Computed values

[HSE] m-ZrO2, Mg-Y pair (Mg_Zr–Y_Zr) (remark: shallow levels aren't counted): min. stable charge state = -3 e
[HSE] α-quartz SiO2, Al-Zr pair (Al_Si–Zr_Si) (remark: shallow levels aren't counted): min. stable charge state = -1 e
[HSE] CaF2 (Fm-3m), La on Ca's site next to Y on Ca's site (remark: the host may rearrange around La_Ca–Y_Ca(-1); shallow levels aren't counted): min. stable charge state = -1 e
[HSE] alpha-quartz GeO2 (No. 152), Y-H pair (Y_Ge–H_i) (remark: shallow levels aren't counted): min. stable charge state = 0 e
[HSE] monoclinic ordered Hf0.5Zr0.5O2 (No. 7), substitutional Y on the Hf site, long-range-ordered alloy (remark: shallow levels aren't counted): min. stable charge state = -1 e
[HSE] rutile TiO2, Nb-vacancy pair (Nb_Ti–v_Ti) (remark: sensitive to the host's soft mode; shallow levels aren't counted): min. stable charge state = -3 e
[HSE] monoclinic HfO2, S-W pair (S_O–W_Hf) (remark: some electrons of S_O–W_Hf(-4) may be the host's own; a level of S_O–W_Hf may be missing; shallow levels aren't counted): min. stable charge state = -4 e
[HSE] alpha-Al2O3 (No. 167), F-Hf pair (F_O–Hf_Al) (remark: some electrons of F_O–Hf_Al(-4) may be the host's own; shallow levels aren't counted): min. stable charge state = -4 e